Crystal & Space group & System & Method & Remark & Result \\
\hline
dissociation of SiH$_2$I$_2$* into SiH$_2$I* and I* on the Si-terminated (112) surface of tetragonal WSi$_2$ precovered with 5.6 I atoms/nm² & - & simulation cell of 1.24 nm² in the surface plane & harmonic transition-state theory on optB88-vdW//rev-vdW-DF2 & the same calculation in rev-vdW-DF2 missed its lab check on clean surfaces' barriers; the layer has a lower arrangement that the search missed; the surface itself rearranges; the layer rearranges into a higher form than its reference, and a lower one may exist; may include a further rebuilding of the surface & log10 of the reactive sticking probability at 300 °C, assuming no blocking by the layer -16.4 \\
iron cluster (n = 2) on a bare RuO$_2$(110) substrate & - & most favorable lying-down configuration & GGA-PBEsol & the slab's magnetism may be an artefact & smallest Fe-Fe separation within the cluster 2.85 Å; nearest-neighbour distance to surface O 1.92 Å; Bader net charge on the supported cluster (positive = electron-deficient) 1.81 e; μ$_{spin}$(cluster), Hirshfeld 7.0 Bohr magnetons; E$_{adh}$ (vs. isolated cluster at its as-adsorbed geometry, positive if bound) 7.53 eV \\
amorphous WO3 & - & one H2 molecule, at one cell's bottleneck, centred 3.17 Å from the nearest atom of the undisturbed glass, closest contact H to O 3.09 Å & r2SCAN+rVV10 & a learned potential made the glass; its cells are open ones, with large voids; a lower path may be missing; the top is approximate, as no saddle converged & hop length 2.4 Å; largest net host-atom displacement for the hop across the barrier 0.1 Å; migration energy E$_m$ for that individual jump from its shallower side, computed with coarser settings 0.00 eV; E$_m$ of that single hop from its lower-energy site (coarser settings) 0.03 eV \\
Sn in place of one Ti atom 0.8 Å below the Si/Ti-terminated TiSi(210) surface & - & axes b < c < a, Sn relaxes off the site & rev-vdW-DF2 & - & Sn height above the topmost atoms of the clean surface 0.99 Å; Δr(Sn) relative to the lattice site 1.84 Å; minimum Sn–Si interatomic distance 2.81 Å; minimum Sn–Ti interatomic distance 3.38 Å; q$_{Bader}$(Sn) 0.23 e; largest shift in a host atom's position 0.18 Å \\
α-cristobalite SiO$_2$(101) with 2.4 -OSi(CH3)3 nm⁻² and 2.4 OH nm⁻² & - & etch step (*O)Si(CH3)3 + HF(g) + H2O(g) → (*O)SiF(CH3)2 + CH4(g) + H2O(g) (HF replacing CH3, with H2O as the proton's relay), lateral cell area of 1.63 nm² & transition-state theory on HSE06-D3(BJ)//r2SCAN+rVV10 & r2SCAN+rVV10 missed its lab check on barriers; a higher saddle may lie on the way & log10 k (k in s⁻¹) at 25 °C, starting from the adsorbed state -30.5; log10 k (k in s⁻¹) at 250 °C, starting from the adsorbed state -12.2; log10 k (k in s⁻¹) at 600 °C, starting from the adsorbed state -2.5 \\
a free-standing (010) film of 6 cation layers cut from antipolar orthorhombic (Pbca) Hf0.5Zr0.5O2 & - & indexed on a 10.0 × 5.2 × 5.1 Å cell, Hf and Zr in alternate planes, with 2 × (O replaced by NH) on each face per 51 Å² cell & PBEsol on r2SCAN+rVV10 geometries & not checked against measurements; sensitive to the arrangement of H & size of the vacuum-level shift from one face to the other 0.13 eV \\
aqueous [CrI(H2O)5]²⁺ & - & octahedral, quartet & ωB97M-V/SMD//B3LYP-D4 with no outer waters & - & IAO charge on Cr 1.47 e; IAO-derived charge of ligand I -0.50 e; mean IAO partial charge on the H₂O ligands 0.21 e; most positive IAO partial charge among the hydrogen atoms 0.455 e; N$_α$ − N$_β$ on Cr 3.02 \\
reaction [V(H$_2$O)$_6$]³⁺ + C$_4$H$_4$O$_6$²⁻ ⇌ [V(C$_4$H$_4$O$_6$)(H$_2$O)$_4$]⁺ + 2 H$_2$O in aqueous solution & - & ligand, in any protonation state: L-tartrate & LC-ωPBE-D3(BJ)/SMD//B3LYP-D4 with no outer waters & the same calculation in ωB97M-V/SMD missed its lab check; the method's mean absolute error on like measurements is 10.4 log units & log10 K$_{assoc}$ at T = 25 °C 22.3 \\
Ge(100)-(2×1), with one H on each dimer atom & - & band of the N-C stretch of CH3 bonded to N (mixed with the C-C stretch of CH3 bonded to C; the lower in wavenumber of 2 such; 3 modes per cell) at the reacting site after the step Ge-H* + Hf(NEtMe)4 → Ge-Hf(NEtMe)3* + HNEtMe, 1.3 nm² cell & rev-vdW-DF2 & the product may have lower forms & avg. bond length (stretching bonds) 1.458 Å \\
[Cd(C$_4$H$_4$O$_6$)(OH)(H$_2$O)$_2$]− in water & - & octahedral, singlet, ligand bound by 2 alcohol OH and 1 carboxyl O, protonated at coordinated alcohol O ×2; ligand, in any protonation state: L-tartrate & B3LYP-D4/C-PCM with 12 explicit outer waters & - & mean Cd–O_carboxyl distance 2.349 Å; mean bond length from Cd to the ligand's alcohol OH 2.423 Å; average Cd–O(hydroxide) bond length 2.178 Å; average Cd–OH₂ bond length 2.361 Å; number of hydrogen bonds accepted from the solute by outer-shell water molecules 5; no. of H-bonds accepted from outer H₂O 8 \\
rutile GeO$_2$ & - & point defect $\mathrm{Hg_{Ge}}$, net magnetization 2 μB (q = 0), 1 μB (q = -1) & HSE06 + one-dimensional multiphonon theory & from an extrapolated curve; such values missed their lab check badly, and real capture can be far faster & direct nonradiative multiphonon electron capture cross section at T = 300 K, initial charge state 0 8.6e-21 cm²; direct nonradiative multiphonon electron capture cross section at T = 150 K, initial charge state 0 6.9e-21 cm²; direct nonradiative multiphonon electron capture cross section at T = 450 K, initial charge state 0 1.7e-20 cm²; C$_n$ (300 K, direct multiphonon capture, defect charge q = 0 before capture) 1.9e-13 cm³/s; activation energy of the electron capture cross-section near 300 K, charge state 0 0.03 eV \\
cubic Y$_2$O$_3$ & #206 & point defect $\mathrm{Ni_{Y}}$, charge -1, spin 1, on the Y site with 6 O at a mean 2.28 Å, about S6 symmetry, nucleus: O with 3 Y at 2.22 to 2.29 Å and 1 Ni at 2.24 Å, 2.24 Å from the atom with the most spin, mean of 6 alike & HSE06 & - & Fermi contact hyperfine coupling a$_{iso}$ of ¹⁷O -13.3 MHz; axial component of the ¹⁷O hyperfine tensor, (A∥ − A$_{iso}$)/2 -3.69 MHz; ¹⁷O NQCC -2.37 MHz; η$_{EFG}$ 0.06; ∫(ρ↑ − ρ↓) dV over the atom's Voronoi cell 0.035 electrons; s-projected spin magnetization within the atom's PAW sphere 0.003 electrons \\
BAs (F-43m) with Mg on 1.56% of the B sites (5.7×10²⁰ cm⁻³) & - & periodic array of neutral dopants, at the undoped r2SCAN lattice & r²SCAN & the same calculation in HSE06 missed its lab check & change in conductivity effective mass on including SOC (pristine host, rigid-band model, same hole density) 14 % \\
tetragonal SrTiO$_3$ & #140 & point defect $\mathrm{Rh_{Ti}}$, charge 0, spin 1/2, about C1 symmetry, nucleus: O with 2 Ti at 1.88 to 2.03 Å and 2 Sr at 2.65 to 2.69 Å, 4.25 Å from the atom with the most spin & r2SCAN on HSE06 geometries & some of the distortion may be the host's own & ¹⁷O NQCC -0.86 MHz; ∫(ρ↑ − ρ↓) dV over the atom's Voronoi cell 0.012 electrons \\
sinoite (Si$_2$N$_2$O) & - & point defect $\mathrm{Mn_{Si}}$, net magnetization 4 μB (q = -1), 5 μB (q = -2) & r²SCAN & such barriers missed their lab check, and real ones can be far lower & classical activation energy for electron capture at charge -1, from the CC diagram 0.42 eV; Marcus barrier for electron capture in charge state -1 0.38 eV; hole capture barrier from Marcus theory (initial charge state -2) 1.60 eV \\
gaseous ZrCl4(PMe3) & - & name: tetrachloro(trimethylphosphine)zirconium & binary-encounter-Bethe (BEB) theory on G0W0 levels//ωB97X-D3(BJ) & not checked against measurements & total electron ionization cross section at 70 eV 31.3 Å²; total electron ionization cross section at 100 eV 29.9 Å²; total electron ionization cross section at 200 eV 23.1 Å²; total electron ionization cross section at 500 eV 13.2 Å²; total electron ionization cross section at 1000 eV 7.91 Å² \\
InP & F-43m & Si on P's site at the P core of the 30° Shockley partial, Burgers vector 1/6⟨112⟩, line along ⟨110⟩, glide plane (111), core structure: glide set, with its core atoms paired along the line, one defect per 16.7 Å of line & dielectric-dependent r2SCAN hybrid on r2SCAN geometries & the same calculation in r2SCAN missed its lab check in Si; includes the potential of a charged line, which depends on the cell & segregation energy to the dislocation for charge state -1, sign chosen so that positive means attraction 0.74 eV \\
aqueous-phase silicon–oxygen bond scission by H$_2$F$_3$⁻ in silicon oxynitride modeled as the Si(NH$_2$)$_2$(OH)-OSiH$_3$ cluster & - & explicit solvation by 3 further H2O, 1 mol dm⁻³ etchant, associative mechanism as an alternative to the lowest route found & ωB97M-V/SMD//B3LYP-D4 & this method missed its lab check & effective activation Gibbs energy at 25 °C (maximum rise above the lowest preceding minimum, reactants included) 97.2 kJ mol⁻¹ \\
fluorinated monoclinic HfO2(001), with 7.6 bridging F per nm² & - & C atom (bonded to 3 H and N; one of 2 alike) of intact adsorbed SiMe3(NMe2), coverage 0.95 per nm² & PBEsol ΔSCF on r2SCAN+rVV10 geometries & its lab check passed, but had no case like this; one of several forms of this termination; the surface is metastable, as it has a lower form & C 1s binding energy (referenced to the vacuum level of the adsorbate-free surface, calibrated to one measured line) 290.85 eV \\
adsorbate-free W(110) & - & Cl atom (in Cl2Ti; bonded to Ti, and to W of the surface; one of 2 alike) of the adsorbed product of the step TiCl3* → TiCl2* + Cl* (earlier: TiCl4 dissociates at its bond to Cl), coverage 0.88 × 10¹⁴ cm⁻² & r2SCAN ΔSCF on r2SCAN+rVV10 geometries & not checked against measurements; the product may have lower forms & ΔBE(Cl 2p3/2) vs. Cl bonded to Ti in TiCl$_4$(g) (adsorbate-free surface work function Φ added) -2.21 eV; Cl 2p3/2 BE shift, initial-state part (adsorbate-free surface WF added, reference: Cl bonded to Ti in gas-phase TiCl$_4$) 0.12 eV; Cl 2p3/2 BE shift due to final-state effects, referenced to Cl bound to Ti in TiCl$_4$ vapor (WF of the adsorbate-free surface added to the BE) -2.33 eV \\
adsorbate-free Cu(111) & - & C atom (bonded to 3 H and Si) of intact adsorbed SiMe(OMe)3, coverage 1.14 × 10¹⁴ cm⁻² & r2SCAN ΔSCF on r2SCAN+rVV10 geometries & not checked against measurements & initial-state part of the C 1s shift (relative to C bonded to 3 H and Si in gaseous SiMe(OMe)3, after adding the adsorbate-free surface's work function) 1.56 eV \\
bare MgO(100) surface & - & ordered monolayer of the alcohol C18H38O (R-OH → RO* + H*, R = octadecyl, H* on a surface anion), areal density 3.25 nm⁻², 2-molecule supercell & rev-vdW-DF2 & protons moved, so the layer isn't quite the equation's product & number of tail bonds in the gauche conformation 0 per cell; average number of bonds between adsorbate and surface, N$_b$ 1 per molecule; mean bond length between adsorbate O and surface Mg 2.07 Å \\
gas-phase abstraction reaction of RhF$_6$ with GeH$_3$ to give RhF$_5$ and GeH$_3$F & - & - & ωB97X-D3(BJ) & - & R_Rh–F (reacting bond in reactant 1) 1.81 Å; Mayer bond order (MBO) of the reactive Rh–F bond in the first reactant 0.90; Hirshfeld stockholder charge of the first reactant's rhodium atom 1.05 e \\
AlN & - & point defect $\mathrm{Sb_{N}}$, charge +1, spin 1/2, about C3v symmetry, nucleus: N with 4 Al at 1.87 to 1.92 Å, 3.29 Å from the atom with the most spin, mean of 3 alike & HSE06 & - & p-orbital spin population in the atom's PAW sphere 0.026 electrons \\
antipolar orthorhombic (Pbca) Hf0.5Zr0.5O2 with Mg on 6.25% of the cation sites and Nb on 12.5% of the cation sites & - & stress-free, one quasi-random Hf13Zr13Nb4Mg2O64 cell & HSE06 on r2SCAN+rVV10 geometries & not checked against measurements & total energy relative to the ferroelectric orthorhombic phase (Pca21) -3.9 meV per formula unit \\
adsorbate-free Rh(111) & - & Cl atom (bonded to W) of intact adsorbed WOCl4, coverage 1.01 × 10¹⁴ cm⁻² & RPBE ΔSCF on r2SCAN+rVV10 geometries & its lab check passed, but had no case like this; partly dissociated, with a bond stretched by over 18%; at best metastable, as a reacted form is lower; a charge-transfer final state, so the main line may lie higher & Cl 2p3/2 BE (vs. E$_F$, one-point calibration to experiment) 198.08 eV \\
amorphous In-Ga-Zn oxide (In:Ga:Zn = 5:1:6) & - & O atom (bonded to 3 In; 3.35 Å from the defect) at interstitial H (charge -1; as a hydroxyl; nearest metals Zn at 2.5 Å, Zn at 2.6 Å, Ga at 2.6 Å, Zn at 2.7 Å and Zn at 3.0 Å) & HSE06 on r2SCAN geometries & such values missed their lab check; a learned potential made the glass; it may ionize in a larger cell; metals trap two of the electrons, and in HSE06 such forms are almost never as stable as charge +1; includes a lasting rearrangement of the glass & ¹⁷O NMR quadrupolar coupling parameter C_Q 5.98 MHz \\
amorphous 2:3:1 indium-gallium-zinc oxide & - & Zn atom (bonded to 6 O; to 5 O without the defect; 2.17 Å from the defect) at interstitial H (charge -1; as a hydroxyl; nearest metals Zn at 2.2 Å, In at 2.4 Å, In at 2.6 Å, In at 2.8 Å and Ga at 3.3 Å) & LAK on r2SCAN geometries & such values missed their lab check; a learned potential made the glass; metals trap two of the electrons, and in HSE06 such forms are almost never as stable as charge +1 & ⁶⁷Zn NQCC (C_Q) 3.9 MHz \\
α-AlF3(01-12) at its fivefold site & - & ligand transfer F* + SiCl4 → Cl* + SiFCl3, which hands Cl to a top Al atom (originally bonded to 5 F; already with 1 Cl in place of as many F), 1.92 nm² cell & r2SCAN+rVV10 & this method missed its lab check on barriers; a more strongly bound state lies off this path; other bonds change too; the barrier may be largely the molecule's release from another site; the ligand ends on another atom & overall barrier including desorption (largest rise from any state to a later one) 0.50 eV \\
N incorporated interstitially just under the mixed Si–Ti termination of Ti$_5$Si$_3$(0001) & - & N adlayer at 10.4 at./nm² (5 at./cell), most weakly held atom buried at its energetically preferred site 2.15–4.3 Å down, rest of the layer still on the surface & rev-vdW-DF2 & this method missed its lab check on pure metals; metastable, as a structure with one of the layer's atoms under the surface lies lower; reference state: metastable, as a structure with one of the layer's atoms under the surface lies lower & energy relative to adsorbed N -3.62 eV \\
interstitial H in amorphous Al-Sn-Zn oxide (Al:Sn:Zn = 1:2:4) & - & charge +1, as a hydroxyl whose O is bonded to Zn at 1.95 Å, Zn at 2.00 Å, with the next O 2.14 Å from H & r²SCAN & a learned potential made the glass; this method's wavenumbers just missed their lab check & harmonic O-H stretching frequency 3673 cm⁻¹; O–H bond distance 0.969 Å; net Bader charge of H 0.59 e \\
GaSb & #216 & [111] compression with full transverse and shear relaxation & r²SCAN & - & ρv² of the softest acoustic phonon as q → 0 (compressive strain ε = 12%) 17.9 GPa; ρv² of the softest acoustic phonon as q → 0 (compressive strain ε = 14%) 15.2 GPa \\